1. TiSi2 (titanium disilicide) (Fddd), freestanding 1.24-nm-thick (010)-oriented thin film, with a the shortest axis and c the longest, 18 atomic layers, both faces Si-terminated and cut 0.72 Å above the next Ti layer, with 4.9 N atoms/nm² adsorbed in an ordered layer on the top face, 300 K, current along [100], by projection on atomic spheres: DFT-r2SCAN (remark: partly reconstructed from the ideal cut) ballistic conductance projected onto layer 6 from the top (Si), normalised to the total 1.5 %, ballistic conductance projected onto layer 7 from the top (Si), normalised to the total 1.4 %, ballistic conductance projected onto layer 8 from the top (Ti), normalised to the total 10.9 %, ballistic conductance projected onto layer 9 from the top (Si), normalised to the total 1.5 %, ballistic conductance projected onto layer 10 from the top (Si), normalised to the total 1.3 %, ballistic conductance projected onto layer 11 from the top (Ti), normalised to the total 12.9 %
2. CuAl2 (I4/mcm), free-standing 1.1 nm thick (100) film, 11 atomic layers, both faces Al-terminated and cut 1.09 Å above the next Al layer, with 3.5 F atoms/nm² adsorbed in an ordered layer on the top face, 300 K, current along [001], by projection on atomic spheres: DFT-r2SCAN (remark: partly reconstructed from the ideal cut) ballistic conductance projected onto the F adsorbate, normalized to the total 0.9 %, ballistic conductance projected onto layer 1 from the top (Al), normalised to the total 6.3 %, ballistic conductance projected onto layer 2 from the top (Al), normalised to the total 6.6 %, ballistic conductance projected onto layer 3 from the top (Cu), normalised to the total 15.5 %, ballistic conductance projected onto layer 4 from the top (Al), normalised to the total 5.1 %, ballistic conductance projected onto layer 5 from the top (Al), normalised to the total 6.0 %